First-principles data

HSE06 predicts that a Mn(Hf) center in monoclinic HfO2 (charge -2, spin 5/2, about C1 symmetry, nucleus: O with 3 Hf at 2.08 to 2.20 Å and 1 Mn at 2.34 Å, 2.34 Å from the atom with the most spin) has a ¹⁷O A_iso of -5.53 MHz, an A_dip(¹⁷O) (A∥ = A_iso + 2A_dip) of -1.16 MHz, an e²qQ/h for ¹⁷O of 0.58 MHz, a nuclear quadrupole coupling asymmetry η of 0.42, a local spin population from Voronoi analysis of 0.037 electrons and a site-projected net spin of s character (PAW sphere) of 0.003 electrons.

HSE06 gives the (Vac(O)–Vac(O)) defect complex in hafnon (HfSiO4) (charge +1, spin 1/2, about C2v symmetry, nucleus: O with 1 Si at 1.65 Å and 2 Hf at 2.10 to 2.25 Å, 3.81 Å from the atom with the most spin, mean of 2 alike) a ¹⁷O A_iso of -4.17 MHz, an A_dip(¹⁷O) (A∥ = A_iso + 2A_dip) of -1.49 MHz, a local spin population from Voronoi analysis of 0.032 electrons and a p-projected spin magnetization within the atom's PAW sphere of 0.003 electrons.

HSE06 gives Fe on Ti's site in anatase TiO2 (I41/amd) (charge +2, spin 2, about Cs symmetry, nucleus: O with 3 Ti at 1.91 to 2.00 Å, 4.28 Å from the atom with the most spin, mean of 2 alike) (remark: a lower, rearranged state exists) a ¹⁷O A_iso of -1.66 MHz, an A_dip(¹⁷O) (A∥ = A_iso + 2A_dip) of -1.33 MHz, an e²qQ/h for ¹⁷O of -1.15 MHz, a nuclear quadrupole coupling asymmetry η of 0.83, a local spin population from Voronoi analysis of 0.027 electrons and a site-projected net spin of s character (PAW sphere) of 0.001 electrons.

DD-PBE0 on HSE06 geometries gives interstitial O in MgO (Fm-3m) (charge +1, spin 1/2, about C2h symmetry, nucleus: O with 1 O at 1.32 Å and 3 Mg at 1.95 to 2.12 Å, part of the defect and with the most spin, mean of 2 alike) a ¹⁷O A_iso of -37.5 MHz, an A_dip(¹⁷O) (A∥ = A_iso + 2A_dip) of -75.9 MHz and a local spin population from Voronoi analysis of 0.403 electrons.

DD-PBE0 on HSE06 geometries predicts that interstitial Zr in monoclinic ZrO2 (P21/c) (charge +3, spin 1/2, about C1 symmetry, nucleus: O with 4 Zr at 2.04 to 2.33 Å, 4.31 Å from the atom with the most spin) has a ¹⁷O A_iso of -0.94 MHz, an A_dip(¹⁷O) (A∥ = A_iso + 2A_dip) of -3.42 MHz, an e²qQ/h for ¹⁷O of 1.30 MHz and a local spin population from Voronoi analysis of 0.025 electrons.

PBEsol on HSE06 geometries gives a Vac(In) center in bixbyite In2O3 (charge -2, spin 1/2, on the In site with 6 O at a mean 2.19 Å, about C1 symmetry, nucleus: O with 3 In at 2.09 to 2.15 Å, 3.04 Å from the atom with the most spin) (remark: this charge is never the stable one) a ¹⁷O A_iso of -12.3 MHz, an A_dip(¹⁷O) (A∥ = A_iso + 2A_dip) of -21.7 MHz, an e²qQ/h for ¹⁷O of 1.11 MHz and a local spin population from Voronoi analysis of 0.147 electrons.

PBEsol on HSE06 geometries gives a Be(Si) center in α-quartz SiO2 (charge -1, spin 1/2, about C1 symmetry, nucleus: O with 1 Si at 1.61 Å and 1 Be at 1.65 Å, with the most spin) a ¹⁷O A_iso of -21.3 MHz, an A_dip(¹⁷O) (A∥ = A_iso + 2A_dip) of -66.7 MHz and a local spin population from Voronoi analysis of 0.435 electrons.

HSE06 gives the (N(O)–Vac(O)) defect complex in sinoite (Si2N2O) (charge +2, spin 1/2, about Cs symmetry, nucleus: O with 2 Si at 1.61 to 1.63 Å, 5.18 Å from the atom with the most spin, mean of 2 alike) a ¹⁷O A_iso of -2.31 MHz, an A_dip(¹⁷O) (A∥ = A_iso + 2A_dip) of -0.42 MHz, an e²qQ/h for ¹⁷O of -5.25 MHz, a nuclear quadrupole coupling asymmetry η of 0.05, a local spin population from Voronoi analysis of 0.002 electrons and a p-projected spin magnetization within the atom's PAW sphere of 0.002 electrons.

DD-PBE0 on HSE06 geometries gives the (Al(Ga)–N(O)) defect complex in InGaZnO4 (P2/m) (Ga and Zn ordered in rows, charge +2, spin 1/2, on the O site with 2 Ga and 2 Zn at a mean 1.99 Å, about Cs symmetry, nucleus: O with 1 N at 1.37 Å, 1 Al at 2.04 Å and 1 In at 2.23 Å, 1.37 Å from the atom with the most spin) a ¹⁷O A_iso of -34.1 MHz, an A_dip(¹⁷O) (A∥ = A_iso + 2A_dip) of -59.9 MHz, an e²qQ/h for ¹⁷O of -10.7 MHz and a local spin population from Voronoi analysis of 0.340 electrons.

PBEsol on HSE06 geometries gives Si on Al's site next to a vacancy of O in alpha-Al2O3 (R-3c) (charge -2, spin 1/2, about C1 symmetry, nucleus: O with 4 Al at 1.85 to 1.97 Å, 2.96 Å from the atom with the most spin) a ¹⁷O A_iso of -34.8 MHz, an A_dip(¹⁷O) (A∥ = A_iso + 2A_dip) of -3.17 MHz, an e²qQ/h for ¹⁷O of 1.77 MHz and a local spin population from Voronoi analysis of 0.034 electrons.

PBEsol on HSE06 geometries gives a Vac(Y) center in C-type Y2O3 (charge +1, spin 1, on the Y site with 6 O at a mean 2.28 Å, about C1 symmetry, nucleus: O with 4 Y at 2.29 to 2.31 Å, 6.38 Å from the atom with the most spin, mean of 2 alike) (remark: the state is in doubt) a ¹⁷O A_iso of -1.33 MHz, an A_dip(¹⁷O) (A∥ = A_iso + 2A_dip) of -2.45 MHz, an e²qQ/h for ¹⁷O of 1.07 MHz and a local spin population from Voronoi analysis of 0.030 electrons.

PBEsol on HSE06 geometries predicts that a Co(Zn) center in ZnO (charge 0, spin 3/2, about C3v symmetry, nucleus: O with 4 Zn at 1.97 to 1.98 Å, 4.98 Å from the atom with the most spin, mean of 9 alike) (remark: not a gapped ground state in this method) has a ¹⁷O A_iso of 2.15 MHz, an A_dip(¹⁷O) (A∥ = A_iso + 2A_dip) of -0.30 MHz, an e²qQ/h for ¹⁷O of 0.11 MHz and a local spin population from Voronoi analysis of 0.002 electrons.

HSE06 predicts that the (Vac(O)–Vac(Zr)) defect complex in ordered Hf0.5Zr0.5O2 (Pc) (polar orthorhombic phase, Hf and Zr in alternate (001) planes, charge -3, spin 1/2, on the O site with 1 Hf and 2 Zr at a mean 2.11 Å, about C1 symmetry, nucleus: O with 2 Hf at 2.13 to 2.22 Å and 2 Zr at 2.13 to 2.26 Å, 5.59 Å from the atom with the most spin) has a ¹⁷O A_iso of -13.2 MHz, an A_dip(¹⁷O) (A∥ = A_iso + 2A_dip) of -1.06 MHz, an e²qQ/h for ¹⁷O of -1.40 MHz, a nuclear quadrupole coupling asymmetry η of 0.13, a local spin population from Voronoi analysis of 0.010 electrons and a site-projected net spin of s character (PAW sphere) of 0.001 electrons.

HSE06 gives F on O's site next to a vacancy of Ge in rutile GeO2 (P42/mnm) (charge -2, spin 1/2, about Cs symmetry, nucleus: O with 2 Ge at 1.91 Å, with the most spin) a ¹⁷O A_iso of -51.0 MHz, an A_dip(¹⁷O) (A∥ = A_iso + 2A_dip) of -133 MHz, an e²qQ/h for ¹⁷O of -13.5 MHz, a nuclear quadrupole coupling asymmetry η of 0.86, a local spin population from Voronoi analysis of 0.892 electrons and a site-projected net spin of s character (PAW sphere) of 0.013 electrons.